DFT results

LAK on r2SCAN geometries run on c-BN:O (F-43m) with O_N on 1.56% of N sites, 1.3×10²¹ cm⁻³, periodic array of neutral dopants, at the undoped r2SCAN lattice, no spin-orbit coupling (remark: not checked against measurements; the mass is rough, as the band is strongly mixed) finished: relative band velocity at EF (doped/undoped, with the dopant-array band-folding correction) = 0.97
LDA run on GaSe-type In₂SeTe homobilayer with Se-terminated inner faces, Te-terminated outer faces and In pairs mid-layer, sliding from the AbbA BccB to the AbbA CaaC stacking, sites lettered from the bottom, anions in capitals (remark: the same calculation in r2SCAN+rVV10 missed its lab check) finished: Frenkel–Kontorova soliton width for a shear wall = 2.87 nm
r2SCAN+rVV10 run on α-cristobalite SiO₂(101) with a single-silanol density of 4.9 nm⁻², band of the bend of OH bonded to Si (mixed with the Si-O stretch of OH bonded to Si; motion of the slab's own bonds; 4 modes per cell) at the reacting site before the step La-O-H* + HfCl4 → La-O-HfCl3* + HCl (earlier: LaCp3 binds at O-H and loses Cp as CpH, then H2O replaces the grafted group's Cp with OH, releasing CpH (twice)), 1.6 nm² cell (remark: other bonds also changed, which the equation doesn't show) finished: relative contribution of the named vibration to the band = 40 %
r²SCAN run on Mo diffusion along the Σ5(210)[001] STGB in fcc Rh (remark: this method missed its lab check) finished: ΔE_sub of Mo relative to the most stable Mo state there = 0.00 eV, relative energy of the substitutional Mo–vacancy pair on Rh sites, referenced to the most stable Mo state there = 1.08 eV, energy of the Mo interstitial/interstitialcy relative to the lowest-energy Mo configuration there = 1.17 eV
HSE06 run on monoclinic HfO₂, Ta-for-Hf substitution neighboring a Sc-for-Hf substitution (TaHf–ScHf), charge +1, spin 1/2, about C1 symmetry, nucleus: Hf with 7 O at 2.04 to 2.24 Å, 2.24 Å from the atom with the most spin (remark: the isotropic part lacks core polarization) finished: A_iso(¹⁷⁷Hf) = -14.1 MHz, ¹⁷⁷Hf dipolar HFC A_dip (A∥ = A_iso + 2A_dip) = -0.66 MHz
B3LYP-D4/C-PCM run on the second transition state in the aqueous cleavage of the Ga-N bond of Ga(NH2)2(NH3)-NHGa(NH2)2(NH3) (a cluster model of GaN) by HF with H3O⁺, 3 further explicit waters, etchant at 1 mol/L, its parts already together, a path on which the metal first binds the new group; at this point: Ga-N breaks finished: interatomic distance r(Ga-N) for the bond to the departing group = 3.018 Å, imaginary frequency (absolute value) = 145 cm⁻¹
HSE06 on r2SCAN geometries run on amorphous oxide with a metal composition of In:Ga:Zn = 4:1:1, In atom (bonded to 5 O at 2.04 to 2.19 Å), defect-free, quenched sample 7 (remark: such values missed their lab check, which had only other elements; a learned potential made the glass) finished: nuclear quadrupole interaction constant C_Q(¹¹⁵In) = 174 MHz
optB88-vdW//rev-vdW-DF2 run on Si₂Cl₆* dissociating to SiCl₂SiCl₃* + Cl* on Ni/Si-terminated NiSi(111) at 1.9 acac/nm², 1.54 nm² cell, acac: acetylacetonate (remark: the same calculation in rev-vdW-DF2 missed its lab check on clean surfaces' barriers) finished: forward activation barrier from the adsorbed reactant = 0.86 eV, transition-state energy referenced to the vapour-phase reactant = -0.01 eV
rev-vdW-DF2 run on the reaction NiCp(NO)(g) + 2 SiH4(g) → NiSi2(s) + 1/2 CpH(g) + 5/4 C2H4(g) + NH3(g) + H2O(g) (remark: this method missed its lab check, putting depositions too far uphill) finished: electronic energy change of the reaction, ΔE = -4.68 eV, free energy change of the reaction at 200 °C, 1 bar of each gas = -4.69 eV, free energy change of the reaction at 300 °C, 1 bar of each gas = -4.81 eV, free energy change of the reaction at 400 °C, 1 bar of each gas = -4.92 eV
PBEsol ΔSCF on r2SCAN+rVV10 geometries run on bare W(110), C atom (bonded to H and 2 C, and to W of the surface; C-C 1.44 to 1.45 Å, C-surface W 2.52 Å; one of 2 alike) of intact adsorbed benzaldehyde, coverage 0.88 per nm² (remark: its lab check passed, but had no case like this) finished: C 1s binding energy (referenced to the Fermi level, calibrated to one measured line) = 284.80 eV
collision-limit rate theory on PBE0-D3(BJ)//ωB97X-D3(BJ) run on abstraction reaction Si(OCH₃)₄ + Br → Si(OCH₂)(OCH₃)₃ + HBr in the gas phase (remark: no saddle was found, and the real rate may be far lower) finished: upper limit to log₁₀ k at 100 °C (high-pressure limit, k in cm³ molecule⁻¹ s⁻¹) = -12.0, upper limit to log₁₀ k at 200 °C (high-pressure limit, k in cm³ molecule⁻¹ s⁻¹) = -10.9, upper limit to log₁₀ k at 300 °C (high-pressure limit, k in cm³ molecule⁻¹ s⁻¹) = -10.3, upper limit to log₁₀ k at 400 °C (high-pressure limit, k in cm³ molecule⁻¹ s⁻¹) = -9.8
r2SCAN+rVV10 run on hydroxylated (0001) surface of hexagonal La₂O₃ with 10.0 OH groups per nm², B atom (in B2H6; bonded to 3 H, and to O of the surface) of reacted B2H6 (rearranged), coverage 0.83 per nm² (remark: one of several forms of this termination; the surface is metastable, as it has a lower form; other products may be lower) finished: shortest B–H bond = 1.23 Å, B-H bond length (max) = 1.41 Å, length of the B-O bond to the substrate = 1.40 Å, z − z(top heavy atom of the adsorbate-free surface) = 0.6 Å